{"compound": "CdAg3", "space_group": "Pm-3m", "method": "DFT (PBEsol)", "remark": "without LO-TO splitting", "maximum zone-center phonon frequency (no LO-TO splitting) [cm⁻¹]": 163}
{"compound": "CdMgSeTe", "space_group": "R3m", "method": "hybrid DFT (HSE06)", "calculated E_gap [eV]": 1.81}
{"compound": "Be2Zn5S7", "space_group": "R3m", "system": "+3% biaxial strain in the (0001) plane", "method": "hybrid DFT (HSE06)", "calculated E_g^dir [eV]": 3.615, "hole effective mass (harmonic mean over directions) [m0]": 0.571, "ΔE vs. the undeformed cell [meV/atom]": 15.82, "mean in-plane stress σ_∥ (positive = tensile) [GPa]": 4.413}
{"compound": "HfCs2F4Br2", "space_group": "C2/m", "system": "+3% (001) biaxial strain, out-of-plane dimension fixed", "method": "DFT (r2SCAN)", "mean nearest-neighbour distance [Å]": 2.376, "minimum first-shell distance around F [Å]": 1.976, "largest F–ligand distance in the first coordination shell [Å]": 1.976}
{"compound": "TaZr2HfSe8", "space_group": "P2/m", "method": "r2SCAN+rVV10", "remark": "doubtful: it includes the strain energy of another functional's geometry", "enthalpy of formation [eV per atom]": -1.38}
{"compound": "AlGa2PAs2", "space_group": "Imm2", "system": "(010) biaxial strain, ε = -2%", "method": "DFT (PBEsol)", "ΔE vs. the undeformed cell [meV/atom]": 9.120, "mean in-plane stress σ_∥ (positive = tensile) [GPa]": -3.300}
{"compound": "Al6BSb7", "space_group": "R3m", "method": "PET-OMat-S (machine-learned potential)", "volume per atom [Å³ per atom]": 28.6}
{"compound": "Hg8SeS3Te4", "space_group": "C2", "method": "LAK", "remark": "doubtful: it includes the strain energy of another functional's geometry", "enthalpy of formation [eV per atom]": -0.02}
{"compound": "GdCaSeS", "space_group": "P4mm", "method": "DFT (r2SCAN)", "remark": "not the ground state", "net magnetization [μB/atom]": 1.79}
{"compound": "Nb4Pb2Ba3O15", "space_group": "P3m1", "method": "DD-PBE0", "calculated E_gap [eV]": 4.25}
{"compound": "VBaAsO6", "space_group": "P312", "method": "MGGAC", "electron band mass [m0]": 1.17}
{"compound": "Mn2O3", "space_group": "R-3", "method": "DFT (PBEsol)", "unit-cell parameter a [Å]": 4.783, "length of lattice vector c [Å]": 13.60, "D_calc [g/cm3]": 5.840, "mean nearest-neighbour distance [Å]": 1.903, "measured": "Mn2O3 (bixbyite, Ia-3): density 5.027 g/cm³ (X-ray density from cell volume, diffraction)"}
{"compound": "Zr4Mg", "space_group": "C2/m", "method": "DFT (r2SCAN)", "volume per atom [Å³ per atom]": 23.0}
{"compound": "GaAg7", "space_group": "Fmmm", "method": "OFR2", "DOS within ~0.2 eV of E_F [states/eV per atom]": 0.280}
{"compound": "Nb3Au", "space_group": "Pm-3n", "method": "optB88-vdW", "bulk modulus K [GPa]": 191}
{"compound": "ordered HfBr2.5Cl0.5", "space_group": "Amm2", "method": "rVV10", "DOS within ~0.2 eV of E_F [states/eV per atom]": 0.477, "Poisson's ratio ν_H in the Hill approximation": 0.254}